Crystal; Symmetry; Functional; Remark; Maximum zone-center phonon frequency (no LO-TO splitting) [cm^-1]
NiMo2; Fm-3m; SevenNet-0 (machine-learned potential); without LO-TO splitting; 203